optB88-vdW run on Sr2Ca2Ru4Si3Ge (space group I4mm) (remark: doubtful: it includes the strain energy of another functional's geometry) finished: formation energy referenced to the P4mm phases of SrCaRu2Ge2 and SrCaRu2Si2 = -3.174 meV per atom
optB88-vdW run on ordered Sr0.5Ca0.5RuSi0.25Ge0.75 (space group I4mm, No. 107) (remark: doubtful: it includes the strain energy of another functional's geometry) finished: formation energy referenced to the P4mm phases of SrCaRu2Ge2 and SrCaRu2Si2 = -3.632 meV per atom